Calculated properties

With HSE06@PBE, we obtain for LiS [P6̄2m, #189] a calculated minimum direct energy gap of 2.556 eV.

Calculations on Ge3SiO8 [R-3] with HSE06 yield a calculated band gap of 3.41 eV.